Computed values

At the r2SCAN+rVV10 level, amorphous Y62Hf16La13Si9 oxide (remark: a learned potential made the glass) shows a density of 5.789 g/cm3, a Young modulus of 103.975 GPa, a cation coordination number (mean) of 6.152, a mean bond length ⟨d⟩ of 2.254 Å and a formation energy of -3.740 eV atom⁻¹. At the r2SCAN+rVV10 level, amorphous 66SnO2·34ZnO (remark: a learned potential made the glass) shows a harmonic cV at 100 K of 0.173 J/g·K, a harmonic cV at 150 K of 0.255 J/g·K, a harmonic cV at 200 K of 0.319 J/g·K, a harmonic cV at 250 K of 0.366 J/g·K, a harmonic cV at 300 K of 0.400 J/g·K and a harmonic cV at 400 K of 0.444 J/g·K.